Computed values

| Formula | Case | Method | Remark | Defect-induced gain in Bader electrons of the electrode | Smallest titanium–hafnium distance spanning the vacancy [Å] |
|---|---|---|---|---|---|
| O vacancy (V_O) in an MIM stack of monoclinic HfO2(010) with TiN(001) electrodes, 3.7 more O atoms/nm² | site coordinated to 2 Hf and 1 Ti, 2.0 Å from the electrode's surface plane at interface 2, 9.4×10¹³ cm⁻² | r2SCAN | one site in one model; the defect moves or rebonds away from this site; includes another atom's leaving its site | 1.11 | 3.31 |